Simulation summary

Task: estimate the r2SCAN+rVV10 result for Cs$_2$CdI$_2$Cl$_2$ (I4/mmm).
Answer: average QTAIM charge of Cs 0.84 e, average QTAIM charge of Cd 1.09 e, average QTAIM charge of I -0.64 e and average QTAIM charge of Cl -0.74 e

Task: estimate the r2SCAN+U+rVV10 result for Rb2FeBr4 (P-1).
Answer: average QTAIM charge of Rb 0.86 e, average QTAIM charge of Fe 1.17 e and average QTAIM charge of Br -0.72 e

Task: estimate the r²SCAN result for Na$_3$Ga$_3$Te$_2$O$_{12}$ garnet.
Answer: average QTAIM charge of Na 0.89 e, average QTAIM charge of Ga 1.97 e, average QTAIM charge of Te 3.52 e and average QTAIM charge of O -1.30 e

Task: estimate the r²SCAN result for Ta$_3$C$_2$ (R-3c).
Answer: average QTAIM charge of Ta 1.36 e and average QTAIM charge of C -2.04 e

Task: estimate the r²SCAN result for Hf4FeRh3 (P4/mmm).
Answer: average QTAIM charge of Hf 1.51 e, average QTAIM charge of Fe -1.22 e and average QTAIM charge of Rh -1.61 e

Q: What does r²SCAN give for La$_{11}$Ni$_4$Ge$_6$ (C2/m)?
A: The average QTAIM charge of La is 1.24 e, the average QTAIM charge of Ni is -0.87 e and the average QTAIM charge of Ge is -1.69 e.

Q: What does r2SCAN+rVV10 give for Mg$_4$Te$_3$Se (R3m)?
A: The average QTAIM charge of Mg is 1.62 e, the average QTAIM charge of Te is -1.60 e and the average QTAIM charge of Se is -1.66 e.

Task: estimate the r²SCAN result for Gd$_4$N$_2$SeS$_2$ (C2/m).
Answer: average QTAIM charge of Gd 1.89 e, average QTAIM charge of N -1.74 e, average QTAIM charge of Se -1.31 e and average QTAIM charge of S -1.39 e

Task: estimate the r²SCAN result for Mg$_8$Ag$_6$Zn (R-3).
Answer: average QTAIM charge of Mg 1.45 e, average QTAIM charge of Ag -1.96 e and average QTAIM charge of Zn 0.13 e

Q: What does r2SCAN+rVV10 give for Cs3MoSe3 (C2/m)?
A: The average QTAIM charge of Cs is 0.78 e, the average QTAIM charge of Mo is 0.92 e and the average QTAIM charge of Se is -1.08 e.

Task: estimate the r²SCAN result for Ti$_6$CuGa (P4/mmm).
Answer: average QTAIM charge of Ti 0.59 e, average QTAIM charge of Cu -1.80 e and average QTAIM charge of Ga -1.73 e

Q: What does r²SCAN give for Sc$_5$CN$_4$ (I4/m)?
A: The average QTAIM charge of Sc is 1.84 e, the average QTAIM charge of C is -1.85 e and the average QTAIM charge of N is -1.84 e.

Q: What does r2SCAN+rVV10 give for C$_{21}$H$_{14}$BrFO$_2$S (P-1)?
A: The average QTAIM charge of C is 0.04 e, the average QTAIM charge of H is 0.07 e, the average QTAIM charge of O is -1.24 e, the average QTAIM charge of S is 1.43 e, the average QTAIM charge of Br is -0.12 e and the average QTAIM charge of F is -0.69 e.

Task: estimate the r2SCAN+rVV10 result for NICl (P21/c).
Answer: average QTAIM charge of N -0.01 e, average QTAIM charge of I 0.38 e and average QTAIM charge of Cl -0.37 e

Q: What does r²SCAN give for Ca2MnCu3Ge4 (P-4m2)?
A: The average QTAIM charge of Ca is 1.41 e, the average QTAIM charge of Mn is 0.53 e, the average QTAIM charge of Cu is -0.30 e and the average QTAIM charge of Ge is -0.61 e.

Q: What does r²SCAN give for BiReO$_4$ (Cmcm)?
A: The average QTAIM charge of Bi is 1.98 e, the average QTAIM charge of Re is 2.60 e and the average QTAIM charge of O is -1.14 e.

Q: What does r²SCAN give for Y3PtSe2 (Fddd)?
A: The average QTAIM charge of Y is 1.79 e, the average QTAIM charge of Pt is -2.37 e and the average QTAIM charge of Se is -1.51 e.

Q: What does r²SCAN give for indium monosulfide (InS) (I4/mmm)?
A: The average QTAIM charge of In is 1.02 e and the average QTAIM charge of S is -1.02 e.

Q: What does r2SCAN+rVV10 give for Mg3InTe4 (I-42m)?
A: The average QTAIM charge of Mg is 1.60 e, the average QTAIM charge of In is 0.64 e and the average QTAIM charge of Te is -1.36 e.

Task: estimate the r²SCAN result for Y$_4$PdAl$_{12}$ (Im-3m).
Answer: average QTAIM charge of Y 1.38 e, average QTAIM charge of Pd -2.94 e and average QTAIM charge of Al -0.22 e

Task: estimate the r²SCAN result for Li$_5$YO$_4$ (P2/m).
Answer: average QTAIM charge of Li 0.88 e, average QTAIM charge of Y 2.13 e and average QTAIM charge of O -1.63 e

Task: estimate the r²SCAN result for Lu2OsB6 (Pbam).
Answer: average QTAIM charge of Lu 1.71 e, average QTAIM charge of Os -0.16 e and average QTAIM charge of B -0.55 e

Q: What does r²SCAN give for Mn$_5$CuAl$_6$ (Cmmm)?
A: The average QTAIM charge of Mn is -0.51 e, the average QTAIM charge of Cu is -1.12 e and the average QTAIM charge of Al is 0.61 e.

Q: What does r²SCAN give for FrAm$_2$F$_8$ (C2/m)?
A: The average QTAIM charge of Fr is 0.96 e, the average QTAIM charge of Am is 2.56 e and the average QTAIM charge of F is -0.76 e.